Calculated properties

Crystal; Symmetry; Case; Functional; Remark; Result
PtNi2; P-3m1, #164; Ag substitutional on Ni, biaxial ε_∥ = -3% in (0001) ({111} in cubic indices), 12.5% Ag; DFT (PBEsol); -; "density of states within about 0.4 eV of the Fermi energy 1.318 states/eV per atom; spin polarization near the Fermi level -56.26 %; total magnetization of the cell 5.306 Bohr magnetons; largest atomic spin magnetic moment 0.717 Bohr magnetons"
TaMoCN; P3m1; W substituting for Ta (next to 6 C), 1 in 8; DFT (PBE); -; density of states within about 0.4 eV of the Fermi energy 0.335 states/eV per atom
Sr2NbTiO6; P4/mmm, #123; neutral missing O atom (next to 2 Ti), 30-atom supercell; DFT (PBEsol); -; density of states within about 0.4 eV of the Fermi energy 0.315 states/eV per atom
Sn2Mo2Se7S; Pm, #6; -; DFT (LDA); -; density of states within about 0.4 eV of the Fermi energy 0.408 states/eV per atom
Ni2GeSi; P21/m, #11; -; PW91; -; density of states within about 0.4 eV of the Fermi energy 0.321 states/eV per atom
YB6; Pm-3m, #221; neutral interstitial B, 28-atom supercell; DFT (LDA); -; density of states within about 0.4 eV of the Fermi energy 0.106 states/eV per atom
TaWS3Se; P3m1, #156; -; rVV10; -; density of states within about 0.4 eV of the Fermi energy 0.348 states/eV per atom
FeNi4; I4/m, #87; neutral missing Fe atom, 30-atom supercell; DFT (PBE); -; "density of states within about 0.4 eV of the Fermi energy 1.208 states/eV per atom; spin polarization near the Fermi level -62.54 %; total magnetization of the cell 29.3 Bohr magnetons; largest atomic spin magnetic moment 2.829 Bohr magnetons"
HfZr; P-6m2, #187; Y substitutional on Zr, substituted fraction x = 1/18; DFT (PBE); -; density of states within about 0.4 eV of the Fermi energy 0.999 states/eV per atom
Nb2AsP; Imm2, #44; Te substitutional on P, substituted fraction x = 1/9; DFT (PBE); doubtful: the average over energy may be far from the value at the Fermi level itself, and can even change the other way; density of states within about 0.4 eV of the Fermi energy 0.296 states/eV per atom
InAsSb2Se2Te4; Imm2; -; DFT (PBE); -; density of states within about 0.4 eV of the Fermi energy 0.537 states/eV per atom
ZnGePAs; R3m, #160; -; DFT (PBEsol); -; density of states within about 0.4 eV of the Fermi energy 0.100 states/eV per atom
HfTaSi; Fmmm, #69; -; DFT (PBE); -; density of states within about 0.4 eV of the Fermi energy 0.531 states/eV per atom
Nb2GaC MAX phase; P63/mmc, #194; -; DFT (PBE); -; density of states within about 0.4 eV of the Fermi energy 0.412 states/eV per atom
Ba2MgInSiGe; Cm, #8; -; DFT (PBEsol); -; "density of states within about 0.4 eV of the Fermi energy 0.484 states/eV per atom; Ba2MgInGe2–Ba2MgInSi2 mixing energy (Pmm2 endmembers as reference) 0.121 meV/atom"
Gd3InN; Pm-3m, #221; -; DFT (PBEsol); doubtful; "density of states within about 0.4 eV of the Fermi energy 0.995 states/eV per atom; spin polarization near the Fermi level -61.00 %"
YCl; -; S substitutional on Cl in a sheet, doped with 25% sulfur; DFT (r2SCAN); -; density of states within about 0.4 eV of the Fermi energy 0.811 states/eV per atom
covellite CuS; P63/mmc; -; DFT (PBEsol); -; density of states within about 0.4 eV of the Fermi energy 0.303 states/eV per atom
SnGeSi3; R3m; Sb substituting for Sn (site 2 of 2), 1 in 6; revPBE; doubtful; density of states within about 0.4 eV of the Fermi energy 0.149 states/eV per atom
Si4Ge3C; P-43m, #215; Bi substitutional on Ge, substituted fraction x = 1/24; GFN1-xTB (tight binding); -; density of states within about 0.4 eV of the Fermi energy 0.149 states/eV per atom
LaPd2Ge2; I4/mmm, #139; Ba substitutional on La, substituted fraction x = 1/5; DFT (r2SCAN); -; density of states within about 0.4 eV of the Fermi energy 0.562 states/eV per atom
GaGe2SbTe5; P3m1, #156; neutral missing Te atom (next to 6 Ge), 36-atom supercell; vdW-DF-cx; -; density of states within about 0.4 eV of the Fermi energy 0.318 states/eV per atom
HfZrN2; P-3m1, #164; neutral missing N atom (next to 3 Hf and 3 Zr), 32-atom supercell; DFT (PBEsol); -; density of states within about 0.4 eV of the Fermi energy 0.302 states/eV per atom
TiNbH4; R-3m, #166; -; DFT (PBEsol); -; density of states within about 0.4 eV of the Fermi energy 0.386 states/eV per atom